Bi2OS2 (space group P4/nmm), two-dimensional structure, 1L; LDA; harmonic mean of the directional hole effective masses: 0.095 m₀
In2CS (space group P3m1), tin substituting for indium (4-fold site), +1% biaxial strain in the (0001) plane (indexed on the ordered cell), 25% Sn doping; LDA (remark: doubtful); net magnetic moment of the simulation cell (spin only): 0.191 μ_B; maximum site-projected spin moment: 0.049 μ_B
NbW2S6 (space group Cm), two-dimensional structure, 1L; LDA; work function: 6.0 eV
In2GaAl3N6 (space group P3m1); GGA-PBE; lattice parameter a: 3.274 Å; lattice parameter c: 16.23 Å
Cd3Se2Te (space group P-3m1); GGA-PBE; density of electronic states g(E) within roughly 0.4 eV on either side of the Fermi level: 0.237 states/eV per atom
ordered GaTe0.5Se0.5, neutral selenium-on-gallium antisite (next to 1 Ga and 3 Te) in a sheet, 64-atom cell, chemical potentials of the pure elements; MACE-MPA-0+D3(BJ) (machine-learned potential); energy of formation: 1.8 eV
IrCu2 (space group P-3m1), neutral vacant iridium site, 27-atom supercell under -1.5% (0001) biaxial strain ({111} of the parent cubic lattice); vdW-DF2; density of electronic states g(E) within roughly 0.4 eV on either side of the Fermi level: 0.628 states/eV per atom
CdHgTe2, (11-20) film, about 9 Å thick ({110} on the underlying cubic axes), with Se for the outermost Te; GGA-PBEsol; electron affinity (EA): 4.6 eV
ordered Na0.5Li0.5C (space group C2); PBE0@PBE; calculated largest eigenvalue gap in the neighborhood of the Fermi level: 5.393 eV; calculated HOMO-LUMO gap: 5.393 eV
IrNiSi4 (space group R-3m); MACE-MPA-0 (machine-learned potential); average volume per atom: 15 Å³/atom
α-quartz silicon dioxide, (0001) facet, 5.5 Å thick film; SevenNet-0 (machine-learned potential); surface energy per unit area: 2.2 J m⁻² [expt.: SiO2 (quartz, P3121): mean surface energy = 0.78 J/m² (powder)]
WMo2 (space group Fmmm); CHGNet 0.3.0 (machine-learned potential); average volume per atom: 16 Å³/atom
Hf2ZrC3 (space group P-3m1), Cl substituting for C (next to 3 Hf and 3 Zr), 1 in 12; GGA-PBEsol; substitution energy E_sub: 0.2 eV
rock-salt zirconium monocarbide, (110) facet, 11.6 Å thick film; LDA; density of electronic states g(E) within roughly 0.2 eV on either side of the Fermi level: 0.369 states/eV per atom
A15 Nb3Si; GGA-PBE (remark: doubtful); density of electronic states g(E) within roughly 0.4 eV on either side of the Fermi level: 1.028 states/eV per atom
Pb2RuSnO6 (space group I4/m); r²SCAN+rVV10; magnetic moment per atom: 0.2 μB per atom